Simulation summary

compound	space group	functional	electronic density of states N(E_F) with SO coupling [per eV per atom]	cohesive energy with SOC [eV/atom]
orthorhombic TaNb6Rh	#38	r2SCAN	0.69	6.54